Compound & System & Functional & Remark & C_Q(²H) [MHz] & η_Q \\
\hline
a-InGaO (In:Ga = 1:1) & H atom (of a hydroxyl; nearest O at 0.980 and 1.88 Å; its O has Ga at 2.06 Å (which has 5 O), In at 2.25 Å (5 O)) at interstitial H (charge -1; as a hydroxyl; nearest metals Ga at 2.5 Å, In at 2.6 Å, Ga at 2.8 Å, In at 3.2 Å and In at 3.3 Å) & r²SCAN & such values missed their lab check, which had only other elements; a learned potential made the glass; metals trap two of the electrons, and in HSE06 such forms are almost never as stable as charge +1 & 0.250 & 0.04 \\
a-InGaZnO4 & H atom (of a hydroxyl; nearest O at 0.983 and 1.80 Å; its O has Ga at 1.96 Å (which has 4 O), Zn at 2.03 Å (4 O), In at 2.48 Å (5 O)) at interstitial H (charge -1; as a hydroxyl; nearest metals Zn at 2.3 Å, Ga at 2.4 Å, Zn at 2.6 Å, Ga at 2.7 Å and Zn at 2.7 Å) & HSE06 on r2SCAN geometries & such values missed their lab check, which had only other elements; a learned potential made the glass; the structure isn't a minimum in HSE06; it may ionize in a larger cell; metals trap two of the electrons, and in HSE06 such forms are almost never as stable as charge +1; includes a lasting rearrangement of the glass & 0.235 & 0.02 \\
amorphous In-Ga-Zn oxide (In:Ga:Zn = 3:1:1) & H atom (neighbours In at 1.80 Å (which has 5 O), In at 1.97 Å (5 O), Zn at 2.13 Å (4 O); nearest O at 2.37 and 2.45 Å) at an O vacancy holding one H (charge +1; as H on metal; the missing O was bonded to 2 In and 1 Zn; nearest metals In at 1.8 Å, Zn at 1.9 Å, In at 2.1 Å, In at 3.3 Å and Zn at 3.4 Å) & r²SCAN & such values missed their lab check, which had only other elements; a learned potential made the glass; includes a lasting rearrangement of the glass & 0.053 & 0.25 \\
a-In2O3 & H atom (neighbours In at 1.82 Å (which has 4 O), In at 1.86 Å (5 O); nearest O at 2.43 and 2.60 Å) at interstitial H (charge -1; as H on metal; nearest metals In at 1.8 Å, In at 1.9 Å, In at 3.2 Å, In at 3.3 Å and In at 3.4 Å) & LAK on r2SCAN geometries & such values missed their lab check, which had only other elements; a learned potential made the glass; usually not the lowest form at this charge; includes a lasting rearrangement of the glass & 0.087 & 0.09 \\
amorphous In-Ga-Zn oxide (In:Ga:Zn = 1:4:1) & H atom (of a hydroxyl; nearest O at 0.970 and 2.42 Å; its O has In at 2.16 Å (which has 6 O), In at 2.45 Å (6 O)) at interstitial H (charge +1; as a hydroxyl; nearest metals In at 2.5 Å, In at 2.7 Å, Ga at 3.0 Å, In at 3.2 Å and In at 3.3 Å) & r²SCAN & such values missed their lab check, which had only other elements; a learned potential made the glass & 0.289 & 0.08 \\
amorphous phase of In-Ga-Zn-O with 1:1:4 cation stoichiometry & H atom (neighbours Ga at 1.77 Å (which has 3 O), Ga at 1.91 Å (3 O), Zn at 1.98 Å (4 O); nearest O at 2.75 and 2.80 Å) at an O vacancy holding two H (charge +2; as one H on metal and a hydroxyl; the missing O was bonded to 2 Ga and 1 Zn; nearest metals Ga at 1.8 Å, Zn at 1.9 Å, Ga at 2.0 Å, Ga at 3.2 Å and Ga at 3.4 Å) & r²SCAN & such values missed their lab check, which had only other elements; a learned potential made the glass; the sign means little, as η is near 1 & -0.040 & 0.90 \\
amorphous phase of In-Ga-Zn-O with 10:1:1 cation stoichiometry & H atom (neighbours In at 1.83 Å (which has 4 O), In at 1.94 Å (4 O); nearest O at 2.66 and 2.75 Å) at an O vacancy holding one H (charge +1; as H on metal; the missing O was bonded to 3 In; nearest metals In at 2.0 Å, In at 2.3 Å, In at 2.4 Å, In at 3.1 Å and In at 3.6 Å) & r²SCAN & such values missed their lab check, which had only other elements; a learned potential made the glass & 0.064 & 0.31 \\
amorphous phase of In-Ga-Zn-O with 4:2:3 cation stoichiometry & H atom (of a hydroxyl; nearest O at 0.978 and 1.82 Å; its O has Zn at 2.01 Å (which has 4 O), Zn at 2.05 Å (5 O), In at 2.25 Å (4 O)) at interstitial H (charge -1; as a hydroxyl; nearest metals Zn at 2.3 Å, Ga at 2.5 Å, Zn at 2.6 Å, In at 2.8 Å and Zn at 2.9 Å) & LAK on r2SCAN geometries & such values missed their lab check, which had only other elements; a learned potential made the glass; it may ionize in a larger cell; metals trap two of the electrons, and in HSE06 such forms are almost never as stable as charge +1; includes a lasting rearrangement of the glass & 0.253 & 0.04 \\